ordered WS0.5Se1.5 in P-3m1, trigonal, P-3m1 order with 5% unlike pairs
functional: r2SCAN+rVV10
remark: doubtful: it includes the strain energy of another functional's geometry
ΔE vs. P3m1 order: 0.832 meV per atom

ordered MoS1.5Se0.5 in P-3m1, trigonal, P-3m1 order with 5% unlike pairs
functional: LDA
ΔE vs. P3m1 order: 1.255 meV per atom

ordered WS1.5Se0.5 in P-6m2, hexagonal
functional: PET-MAD-S 1.6 (machine-learned potential)
remark: doubtful: it includes the strain energy of another functional's geometry
ΔE vs. P3m1 order: 0.920 meV per atom

ordered Hf0.375Zr0.625N in P-6m2, hexagonal, P-6m2 order with 12% unlike pairs
functional: MACE-MPA-0 (machine-learned potential)
ΔE vs. P3m1 order: 2.345 meV per atom

CsRbZrF6 in P-3m1, trigonal, P-3m1 order with 0% unlike pairs
functional: PBE
ΔE vs. P3m1 order: -1.808 meV per atom

TaWMoP3 in P-6m2, hexagonal, P-6m2 order with 14% unlike pairs
functional: RPBE
remark: doubtful: it includes the strain energy of another functional's geometry
ΔE vs. P3m1 order: -1.001 meV per atom

HfTiVN3 in P-3m1, P-3m1 order with 33% unlike pairs
functional: r2SCAN+rVV10
remark: doubtful: it includes the strain energy of another functional's geometry
ΔE vs. P3m1 order: 1.573 meV per atom

ordered Al0.5Ga0.5As in Pmn2_1, orthorhombic
functional: PBEsol
ΔE vs. P3m1 order: 0.206 meV per atom

Sn3S2Se4 in P-3m1, trigonal, P-3m1 order with 33% unlike pairs
functional: SevenNet-0 (machine-learned potential)
remark: doubtful: it includes the strain energy of another functional's geometry
ΔE vs. P3m1 order: -0.781 meV per atom

ordered Hf0.5Zr0.5N in P-6m2, hexagonal
functional: WC
remark: doubtful: it includes the strain energy of another functional's geometry
ΔE vs. P3m1 order: 0.635 meV per atom

MoSSe in P6_3mc, hexagonal
functional: PBE+D3(BJ)
ΔE vs. P3m1 order: -4.948 meV per atom

Mo2SSe3 in P-6m2
functional: GFN1-xTB (tight binding)
remark: doubtful: it relaxed to a cell whose proportions differ from the given one's by over 8%
ΔE vs. P3m1 order: -7.659 meV per atom